Within r2SCAN meta-GGA, HfZr2C3 (P-3m1) is found to have an elastic shear modulus of 179 GPa and a modulus of elasticity in tension of 428 GPa.

Within r²SCAN+rVV10, Co7Fe3 (C2/m) is found to have an enthalpy of formation of -0.12 eV atom⁻¹.

Within r2SCAN meta-GGA, Al2Fe3V (P-3m1) (remark: the magnetic order is undecided) is found to have a magnetization M of 0.00 μB/atom.

Within r2SCAN meta-GGA, HfBa4O6 (R-3c) is found to have an elastic shear modulus of 40 GPa and a modulus of elasticity in tension of 103 GPa.

Within r²SCAN+U+rVV10, without spin-orbit coupling, averaged at 300 K, over all directions, perovskite CrTlO3 is found to have an average hole effective mass of 3.13 m0.

wurtzite-derived TiZnN2 was studied in G0W0@r²SCAN, where its theoretical G0W0 band gap equals 3.61 eV.

AlCu3Ti (P2_1/m) was studied in r2SCAN meta-GGA, where its elastic shear modulus equals 44 GPa and its modulus of elasticity in tension equals 119 GPa.

Al2AuCuO4 (P-6m2) was studied in r2SCAN meta-GGA, where its theoretical Eg equals 1.38 eV.

Within r²SCAN+rVV10, CrMn3Se6 (R-3) is found to have an enthalpy of formation of -0.77 eV atom⁻¹.

TaTiSi (Fddd) was studied in r2SCAN meta-GGA, where its cell volume per atom equals 15.8 A^3/atom.

Er2Hf2O7 (Fd-3m) was studied in r2SCAN meta-GGA, where its elastic shear modulus equals 106 GPa and its modulus of elasticity in tension equals 267 GPa.

Within B3LYP, Al8Ga3InP12 (P1) is found to have a cell volume per atom of 21.5 A^3/atom.